Calculated properties

We ran r2SCAN+rVV10 and r2SCAN on Ag3TaTe2Se2 (Cmm2) and found that its elastic stiffness constant C<sub>11</sub> is 40.9 GPa, its elastic stiffness constant C<sub>12</sub> is 20.3 GPa, its elastic stiffness constant C<sub>13</sub> is 12.0 GPa, its elastic stiffness constant C<sub>22</sub> is 39.9 GPa, its elastic stiffness constant C<sub>23</sub> is 12.2 GPa and its elastic stiffness constant C<sub>33</sub> is 45.2 GPa.
We ran r2SCAN+U+rVV10 and HSE06 on NH<sub>4</sub>FePO<sub>4</sub>·H<sub>2</sub>O (Pc, No. 7) and found that its elastic stiffness constant C<sub>44</sub> is 15.0 GPa, its elastic stiffness constant C<sub>55</sub> is 20.7 GPa, its elastic stiffness constant C<sub>66</sub> is 22.6 GPa, its elastic stiffness constant C<sub>15</sub> is -10.0 GPa, its elastic stiffness constant C<sub>25</sub> is 0.8 GPa and its elastic stiffness constant C<sub>35</sub> is -1.4 GPa.
When O1 S4 Sr5 (I4, No. 79) is calculated with r2SCAN+rVV10 and r2SCAN, the elastic stiffness constant C<sub>11</sub> is 120 GPa, the elastic stiffness constant C<sub>12</sub> is 31.4 GPa, the elastic stiffness constant C<sub>13</sub> is 20.5 GPa, the elastic stiffness constant C<sub>33</sub> is 110 GPa, the elastic stiffness constant C<sub>44</sub> is 28.6 GPa and the elastic stiffness constant C<sub>66</sub> is 39.6 GPa.
When Ca2BiVO6 (Cmc21) is calculated with r2SCAN, the elastic stiffness constant C<sub>11</sub> is 139 GPa, the elastic stiffness constant C<sub>12</sub> is 26.4 GPa, the elastic stiffness constant C<sub>13</sub> is 52.9 GPa, the elastic stiffness constant C<sub>22</sub> is 85.1 GPa, the elastic stiffness constant C<sub>23</sub> is 47.9 GPa and the elastic stiffness constant C<sub>33</sub> is 189 GPa.
We ran r2SCAN+rVV10 and r2SCAN on As2 Ba4 S1 (I-42d, No. 122) and found that its elastic stiffness constant C<sub>11</sub> is 76.4 GPa, its elastic stiffness constant C<sub>12</sub> is 16.6 GPa, its elastic stiffness constant C<sub>13</sub> is 15.3 GPa, its elastic stiffness constant C<sub>33</sub> is 66.4 GPa, its elastic stiffness constant C<sub>44</sub> is 16.5 GPa and its elastic stiffness constant C<sub>66</sub> is 17.4 GPa.
When the cobalt iron selenide Co<sub>3</sub>FeSe<sub>4</sub> (Cm, No. 8) is calculated with r2SCAN+U and HSE06, the elastic stiffness constant C<sub>11</sub> is 60.2 GPa, the elastic stiffness constant C<sub>12</sub> is 15.6 GPa, the elastic stiffness constant C<sub>13</sub> is 19.7 GPa, the elastic stiffness constant C<sub>22</sub> is 61.0 GPa, the elastic stiffness constant C<sub>23</sub> is 19.2 GPa and the elastic stiffness constant C<sub>33</sub> is 49.7 GPa.
When the magnesium mercury zinc selenide Mg<sub>2</sub>HgZnSe<sub>4</sub> (I-42m, No. 121) is calculated with r2SCAN+rVV10 and r2SCAN, the elastic stiffness constant C<sub>11</sub> is 70.3 GPa, the elastic stiffness constant C<sub>12</sub> is 49.1 GPa, the elastic stiffness constant C<sub>13</sub> is 47.8 GPa, the elastic stiffness constant C<sub>33</sub> is 66.9 GPa, the elastic stiffness constant C<sub>44</sub> is 25.9 GPa and the elastic stiffness constant C<sub>66</sub> is 27.4 GPa.
We ran r2SCAN on Ge3N4 (P31c) and found that its elastic stiffness constant C<sub>11</sub> is 322 GPa, its elastic stiffness constant C<sub>12</sub> is 124 GPa, its elastic stiffness constant C<sub>13</sub> is 109 GPa, its elastic stiffness constant C<sub>33</sub> is 347 GPa, its elastic stiffness constant C<sub>44</sub> is 92.8 GPa and its elastic stiffness constant C<sub>15</sub> is -11.9 GPa.
When stannite Cu2HgGeS4 (I-42m) is calculated with r2SCAN, the elastic stiffness constant C<sub>11</sub> is 103 GPa, the elastic stiffness constant C<sub>12</sub> is 67.2 GPa, the elastic stiffness constant C<sub>13</sub> is 64.4 GPa, the elastic stiffness constant C<sub>33</sub> is 96.0 GPa, the elastic stiffness constant C<sub>44</sub> is 38.5 GPa and the elastic stiffness constant C<sub>66</sub> is 44.6 GPa.
We ran r2SCAN+U and HSE06 on the zinc cobalt oxide Zn<sub>2</sub>Co<sub>3</sub>O<sub>8</sub> (P6<sub>3</sub>mc, No. 186) and found that its elastic stiffness constant C<sub>11</sub> is 341 GPa, its elastic stiffness constant C<sub>12</sub> is 136 GPa, its elastic stiffness constant C<sub>13</sub> is 119 GPa, its elastic stiffness constant C<sub>33</sub> is 225 GPa and its elastic stiffness constant C<sub>44</sub> is 45.2 GPa.
We ran r2SCAN on Ag3 F1 S1 (R3, No. 146) and found that its elastic stiffness constant C<sub>15</sub> is 1.3 GPa.
When Cu2 Si1 Te3 (Cc, No. 9) is calculated with r2SCAN+rVV10 and r2SCAN, the elastic stiffness constant C<sub>11</sub> is 110 GPa, the elastic stiffness constant C<sub>12</sub> is 41.5 GPa, the elastic stiffness constant C<sub>13</sub> is 35.5 GPa, the elastic stiffness constant C<sub>22</sub> is 110 GPa, the elastic stiffness constant C<sub>23</sub> is 36.4 GPa and the elastic stiffness constant C<sub>33</sub> is 109 GPa.
We ran r2SCAN on chalcopyrite BeSnP<sub>2</sub> and found that its elastic stiffness constant C<sub>11</sub> is 133 GPa, its elastic stiffness constant C<sub>12</sub> is 53.6 GPa, its elastic stiffness constant C<sub>13</sub> is 51.6 GPa, its elastic stiffness constant C<sub>33</sub> is 133 GPa, its elastic stiffness constant C<sub>44</sub> is 67.3 GPa and its elastic stiffness constant C<sub>66</sub> is 69.4 GPa.
We ran r2SCAN+rVV10 and r2SCAN on the strontium tin sulfide SrSn<sub>3</sub>S<sub>4</sub> (Pm, No. 6) and found that its elastic stiffness constant C<sub>46</sub> is 0.4 GPa.
We ran r2SCAN on the lanthanum aluminum oxide La<sub>3</sub>AlO<sub>6</sub> (Cmc2<sub>1</sub>, No. 36) and found that its elastic stiffness constant C<sub>44</sub> is 51.4 GPa, its elastic stiffness constant C<sub>55</sub> is 45.0 GPa and its elastic stiffness constant C<sub>66</sub> is 35.0 GPa.
We ran r2SCAN on the magnesium mercury sulfide MgHgS<sub>2</sub> (Cm, No. 8) and found that its elastic stiffness constant C<sub>46</sub> is 6.2 GPa.